{"formula": "MnFePtNi₅", "sg": "Pmmm, #47", "case": "substitutional molybdenum impurity at the manganese site, 1 in 4", "xc": "PBEsol", "substitutional energy [eV]": 0.33}
{"formula": "perovskite CdSnO₃", "case": "substitutional gold impurity at the cadmium site, 1 in 8", "xc": "SevenNet-l3i5+D3(BJ) (machine-learned potential)", "substitutional energy [eV]": 3.70}
{"formula": "AgSbO₃", "sg": "C2/m, #12", "case": "substitutional arsenic impurity at the antimony site, 1 in 6", "xc": "HSE06", "substitutional energy [eV]": 0.74}
{"formula": "Cu2ZnGeTe4", "sg": "I-4", "case": "Sn substituting for Te, 1 in 16", "xc": "PBEsol", "remark": "doubtful", "substitutional energy [eV]": 1.11}